Simulation summary

## trigonal Cs1 F6 Rb1 W1 (P3m1)
DFT-PBEsol results
remark: without LO-TO splitting
top zone-centre optical mode: 594 cm-1